With HSE, we obtain for the (001) surface of příbramite (CuSbSe2) in Pnma (ending in CuSe over Se, from the bulk band edges) an EA of 4.7 eV. In experiments on CuSbSe2 (Pnma), the electron affinity is 3.84 eV (hydrazine solution-processed film, from valence band edge plus gap).